[GGA-PBEsol] niobium (Nb) (Im-3m, No. 229), migration of a substitutional Ta impurity atom into a neighboring V_Nb, 2.86 Å hop along (0.5, 0.5, 0.5) in fractional coordinates (remark: not checked against measurements): energy barrier E_b = 0.76 eV
[r2SCAN meta-GGA] ruthenium (Ru) (P63/mmc, No. 194), migration of a substitutional Al impurity atom into a neighboring V_Ru, 2.64 Å hop along (0.33, 0.67, 0.5) in fractional coordinates (remark: not checked against measurements): energy barrier E_b = 0.87 eV
[RPBE] tantalum (Ta) (Im-3m, No. 229), migration of a substitutional Cr impurity atom into a neighboring V_Ta, 2.86 Å hop along (0.5, 0.5, 0.5) in fractional coordinates (remark: not checked against measurements): energy barrier E_b = 0.71 eV
[r2SCAN meta-GGA] intermetallic Al2Ti (Cmmm, No. 65), single Ti self-diffusion hop by the vacancy mechanism, migration vector (0, -0.31, 0) in lattice coordinates, length 3.78 Å, a < b setting (remark: not checked against measurements; may depend on the cell's size; another atom leaves its site on the way): energy barrier E_b = 6.42 eV